{"formula": "tetragonal InNbTi₂", "sg": "P4/mmm", "case": "neutral Ti vacancy (V_Ti), pure-element reservoirs, 32-atom supercell", "xc": "r2SCAN", "ΔE_f [eV]": 2.6}
{"formula": "Cd4HgZn3Se8", "sg": "Cm", "case": "neutral Se vacancy (site 5 of 8), 32-atom cell, from the pure elements", "xc": "PBEsol", "ΔE_f [eV]": 3.0}
{"formula": "La2Ni3P4", "sg": "P-4m2", "case": "neutral P vacancy (3-fold site), 36-atom cell, from the pure elements", "xc": "PET-OMat-S (machine-learned potential)", "ΔE_f [eV]": 1.9}
{"formula": "tetragonal ZnPd₆Co", "sg": "P4/mmm", "case": "neutral Zn vacancy (V_Zn), pure-element reservoirs, 32-atom supercell", "xc": "r2SCAN", "ΔE_f [eV]": 2.5}
{"formula": "trigonal ordered Hf₀.₈Zr₀.₂S₀.₂Se₁.₈", "sg": "P3m1", "case": "neutral Zr on the Hf site (Zr_Hf) (site 2 of 4), pure-element reservoirs, 45-atom supercell", "xc": "PET-OMat-S+D3(BJ) (machine-learned potential)", "ΔE_f [eV]": 0.0}
{"formula": "tetragonal BiPd₉Hf₂", "sg": "P4/mmm", "case": "neutral Pd vacancy (V_Pd) (site 3 of 4), pure-element reservoirs, 24-atom supercell", "xc": "r2SCAN+SOC", "remark": "doubtful: it includes the strain energy of another functional's geometry", "ΔE_f [eV]": 2.2}
{"formula": "tetragonal Pd₄Pt₂Y₂B", "sg": "I4/mmm", "case": "neutral interstitial H atom (Hᵢ), pure-element reservoirs, 36-atom supercell", "xc": "rev-vdW-DF2", "remark": "doubtful: it includes the strain energy of another functional's geometry", "ΔE_f [eV]": 0.8}
{"formula": "tetragonal Ti₅HfC₃N₃", "sg": "P4mm", "case": "neutral N vacancy (V_N) (site 2 of 3), pure-element reservoirs, 48-atom supercell", "xc": "r2SCAN+SOC", "ΔE_f [eV]": 3.1}
{"formula": "tetragonal Rh₄TiMg₃", "sg": "P4/mmm", "case": "neutral Rh vacancy (V_Rh), pure-element reservoirs, 32-atom supercell", "xc": "TM", "remark": "doubtful: it includes the strain energy of another functional's geometry", "ΔE_f [eV]": 2.1}
{"formula": "monoclinic Ga₃IrSc₃", "sg": "C2/m", "case": "neutral Sc vacancy (V_Sc) (9-fold site), pure-element reservoirs, 42-atom supercell", "xc": "mBEEF", "remark": "doubtful: it includes the strain energy of another functional's geometry", "ΔE_f [eV]": 3.4}
{"formula": "rhombohedral In₂ScRbCl₆", "sg": "R3", "case": "neutral Rb vacancy (V_Rb), pure-element reservoirs, 40-atom supercell", "xc": "r2SCAN", "remark": "doubtful: it includes the strain energy of another functional's geometry", "ΔE_f [eV]": 3.3}
{"formula": "monoclinic Al₂VCl₈", "sg": "C2/c", "case": "neutral interstitial vanadium, pure-element reservoirs, 44-atom supercell", "xc": "HSE06+D3(BJ)", "remark": "doubtful: it includes the strain energy of another functional's geometry", "ΔE_f [eV]": 4.0}